First-principles data

acetic acid adsorbed on bare NiSi(010), in the setting Pnma, whose b is the shortest axis (coverage 0.89 per nm², intact) was studied in vdW-DF2 (remark: the thin slab distorts; the surface is metastable, as it has a lower form; at best metastable, as a reacted form is lower in r2SCAN+rVV10), where its shortest bond from adsorbate O to surface Si equals 1.71 Å.